Computed values

When Al on Zn's site in YZnPO (R-3m) is calculated with r²SCAN with HSE06 band edges, the transition level above valence band (+1/0) is 1.81 eV, the transition level below conduction band (+1/0) is 0.23 eV, the transition level above valence band (0/-1) is 1.85 eV and the transition level below conduction band (0/-1) is 0.19 eV. We ran r²SCAN+rVV10 on monoclinic Ca6RhPd (C2/m, No. 12) and found that its layer spacing in the crystal is 5.86 Å and its shortest contact between layers is 3.95 Å. We ran r²SCAN with HSE06 band edges on a S interstitial (S_i) in orthorhombic CaSc2S4 (Pnma, No. 62) (remark: further charges may be stable) and found that its emission width at 300 K (hole capture at charge -2) is 0.57 eV. We ran r2SCAN meta-GGA on the (101) surface of YIr2Si2 (P4/nmm) (ending in half a plane of Y over IrSi) and found that its surface energy is 1.91 J/m². When V_Al migration in hexagonal WAl5 (P6322, No. 182) (path: the easiest) is calculated with r²SCAN on a learned potential's paths, the migration barrier is 0.63 eV. We ran HSE06 hybrid DFT on substitutional Ce on the Ga site (CeGa) in β-Ga2O3 (site 4i at 0.34 0 0.19) (remark: further charges may be stable) and found that its emission width at 300 K (hole capture at charge 0) is 0.70 eV. When monoclinic LiBrO4·H2O(10-1) surface (C2/c, No. 15) (terminated by O over BrO2H, from the bulk band edges) is calculated with r2SCAN meta-GGA, the electron affinity is 4.72 eV. When monoclinic BaAg2SnSe2S2(10-1) surface (C2, No. 5) (terminated by SeS over Ag, from the bulk band edges) is calculated with r²SCAN+rVV10, the electron affinity is 4.21 eV. We ran r²SCAN with HSE06 band edges on substitutional F on the O site (FO) in monoclinic Sr2P6O17 (P21, No. 4) (site 2a at 0.23 0.98 0.04, in the growth that favours it most) and found that its formation energy with Fermi level at valence band top (charge +1) is -2.73 eV, its formation energy with Fermi level at valence band top (charge 0) is 2.09 eV and its formation energy with Fermi level at valence band top (charge -1) is 5.73 eV. When the (010) face of orthorhombic Bi2CoO3(SO4) (Pbcm, No. 57) (terminated by BiO over 2 O, from the bulk band edges) is calculated with HSE06 hybrid DFT, the ionization potential is 5.80 eV. We ran HSE06 hybrid DFT on orthorhombic Rb2AgCl3(001) surface (Pnma, No. 62) (terminated by Ag over Cl, from the bulk band edges) and found that its electron affinity is 2.59 eV. When a vacancy of Al next to a vacancy of O in rhombohedral LaAlO3 (R-3c) is calculated with HSE06 hybrid DFT (remark: the host may rearrange around v_Al–v_O(+1)), the net spin moment (charge +1) is 0 μB.